DFT results

With r2SCAN+rVV10, we obtain for the reaction Al-O + NH3 → Al-NH2 + H-O of one molecule with one Al-O bond in amorphous phase of Al₂O₃ (at one 1.83 Å bond picked for a low transition state, with the attacked Al bonded to 5 O, and the leaving O to 3 Al at angles of 118° and 148° to the bond, in the product) (remark: a learned potential made the glass; other bonds change too) a q_Bader(attacked Al) of 2.48 e, a partial charge (Bader) on the leaving O of -1.49 e, a Bader charge on the N atom of the molecule of -1.67 e and an atoms-in-molecules (AIM) net charge of the transferred hydrogen of 0.61 e.